Crystal, Space group, Functional, Result
silver indium hafnium telluride AgInHfTe3, "P2_1/m, no. 11", r2SCAN+rVV10, average Bader volume of Ag 20.2 Å3; average Bader volume of In 28.5 Å3; average Bader volume of Hf 15.1 Å3; average Bader volume of Te 36.8 Å3
calcium manganese platinum silicide Ca2MnPt4Si3, "P-4m2, no. 115", r2SCAN meta-GGA, average Bader volume of Ca 12.9 Å3; average Bader volume of Mn 12.2 Å3; average Bader volume of Pt 25.1 Å3; average Bader volume of Si 12.9 Å3
NiAs-type VP, P63/mmc, r2SCAN meta-GGA, average Bader volume of V 9.5 Å3; average Bader volume of P 18.5 Å3
cerium nickel phosphide Ce2Ni7P4, "Pmn2_1, no. 31", r2SCAN meta-GGA, average Bader volume of Ce 17.9 Å3; average Bader volume of Ni 11.4 Å3; average Bader volume of P 15.3 Å3
barium platinum zinc germanide Ba2Pt4Zn3Ge, "P-4m2, no. 115", r2SCAN meta-GGA, average Bader volume of Ba 23.9 Å3; average Bader volume of Pt 25.1 Å3; average Bader volume of Zn 14.0 Å3; average Bader volume of Ge 17.0 Å3
Na15SnGe8P, Cmcm, r2SCAN meta-GGA, average Bader volume of Na 11.4 Å3; average Bader volume of Sn 85.5 Å3; average Bader volume of Ge 38.8 Å3; average Bader volume of P 56.1 Å3
intermetallic Hf5Ni2Ir, "I4/mcm, no. 140", r2SCAN meta-GGA, average Bader volume of Hf 15.6 Å3; average Bader volume of Ni 18.6 Å3; average Bader volume of Ir 29.6 Å3
ZrAsP, "P4/nmm, no. 129", r2SCAN meta-GGA, average Bader volume of Zr 13.0 Å3; average Bader volume of As 22.9 Å3; average Bader volume of P 17.7 Å3
intermetallic SrMg6Ga2, "P4/mmm, no. 123", r2SCAN meta-GGA, average Bader volume of Sr 20.9 Å3; average Bader volume of Mg 17.6 Å3; average Bader volume of Ga 42.3 Å3
SrAl2Si2O8, P-3c1, r2SCAN meta-GGA, average Bader volume of Sr 17.8 Å3; average Bader volume of Al 3.5 Å3; average Bader volume of Si 2.8 Å3; average Bader volume of O 17.7 Å3
cobalt silicide CoSi64, "R-3m, no. 166", r2SCAN meta-GGA, average Bader volume of Co 13.7 Å3; average Bader volume of Si 20.0 Å3
EuPSe3, P21/c, r2SCAN+rVV10, average Bader volume of Eu 20.8 Å3; average Bader volume of P 14.6 Å3; average Bader volume of Se 31.1 Å3
CaAl4Si2O10(OH)2, "Cc, no. 9", r2SCAN meta-GGA, average Bader volume of Ca 12.4 Å3; average Bader volume of Al 3.3 Å3; average Bader volume of H 2.3 Å3; average Bader volume of Si 2.8 Å3; average Bader volume of O 14.9 Å3
TlBiPo2, "R-3m, no. 166", r2SCAN+rVV10, average Bader volume of Tl 32.3 Å3; average Bader volume of Bi 29.5 Å3; average Bader volume of Po 42.3 Å3
Rb2BeI4, P21/m, r2SCAN+rVV10, average Bader volume of Rb 30.0 Å3; average Bader volume of Be 2.7 Å3; average Bader volume of I 53.9 Å3
HgN2I2, "C2/m, no. 12", r2SCAN+rVV10, average Bader volume of Hg 22.8 Å3; average Bader volume of N 19.2 Å3; average Bader volume of I 44.2 Å3
thallium lutetium telluride TlLuTe2, "R-3m, no. 166", r2SCAN+rVV10, average Bader volume of Tl 31.7 Å3; average Bader volume of Lu 16.0 Å3; average Bader volume of Te 42.1 Å3
lanthanum aluminum germanide La3AlGe3, "Imm2, no. 44", r2SCAN meta-GGA, average Bader volume of La 25.6 Å3; average Bader volume of Al 15.4 Å3; average Bader volume of Ge 29.4 Å3
La2NSe, "R3m, no. 160", r2SCAN meta-GGA, average Bader volume of La 22.6 Å3; average Bader volume of N 17.3 Å3; average Bader volume of Se 30.9 Å3
Ba2SnTe2F2, "P-4m2, no. 115", r2SCAN+rVV10, average Bader volume of Ba 26.0 Å3; average Bader volume of Sn 33.3 Å3; average Bader volume of Te 48.9 Å3; average Bader volume of F 15.1 Å3
lanthanum palladium antimonide LaPdSb, "P6_3/mmc, no. 194", r2SCAN+rVV10, average Bader volume of La 22.4 Å3; average Bader volume of Pd 23.5 Å3; average Bader volume of Sb 29.6 Å3
hafnium iron antimonide HfFeSb, "F-43m, no. 216", r2SCAN meta-GGA, average Bader volume of Hf 15.5 Å3; average Bader volume of Fe 15.7 Å3; average Bader volume of Sb 26.2 Å3
SrPd4Ga2Al, R-3m, r2SCAN meta-GGA, average Bader volume of Sr 19.7 Å3; average Bader volume of Pd 21.9 Å3; average Bader volume of Ga 15.7 Å3; average Bader volume of Al 5.9 Å3
titanium ruthenium boride Ti2RuB2, "P4/mbm, no. 127", r2SCAN meta-GGA, average Bader volume of Ti 8.5 Å3; average Bader volume of Ru 16.7 Å3; average Bader volume of B 10.4 Å3
intermetallic Mg3TaIr4, "P4/mmm, no. 123", r2SCAN meta-GGA, average Bader volume of Mg 4.8 Å3; average Bader volume of Ta 12.0 Å3; average Bader volume of Ir 23.4 Å3
barium vanadium oxide Ba3VO5, "I4/mcm, no. 140", r2SCAN+U, average Bader volume of Ba 23.5 Å3; average Bader volume of V 8.2 Å3; average Bader volume of O 15.7 Å3
intermetallic RhPt2Zn, "Cmmm, no. 65", r2SCAN meta-GGA, average Bader volume of Rh 13.8 Å3; average Bader volume of Pt 16.7 Å3; average Bader volume of Zn 10.1 Å3
lanthanum yttrium nickel silicide LaYNi2Si4, "Amm2, no. 38", r2SCAN meta-GGA, average Bader volume of La 20.1 Å3; average Bader volume of Y 15.1 Å3; average Bader volume of Ni 14.9 Å3; average Bader volume of Si 17.9 Å3
intermetallic Ba8Ag2Ga, "C2/m, no. 12", r2SCAN meta-GGA, average Bader volume of Ba 41.3 Å3; average Bader volume of Ag 53.6 Å3; average Bader volume of Ga 60.2 Å3
scandium germanide Sc2Ge, "Pnma, no. 62", r2SCAN meta-GGA, average Bader volume of Sc 14.2 Å3; average Bader volume of Ge 32.1 Å3
intermetallic Ti2NbV, "F-43m, no. 216", r2SCAN meta-GGA, average Bader volume of Ti 13.6 Å3; average Bader volume of Nb 23.4 Å3; average Bader volume of V 17.7 Å3
rubidium manganese tin telluride Rb2MnSnTe4, "Fddd, no. 70", r2SCAN+rVV10, average Bader volume of Rb 31.8 Å3; average Bader volume of Mn 17.2 Å3; average Bader volume of Sn 24.9 Å3; average Bader volume of Te 51.3 Å3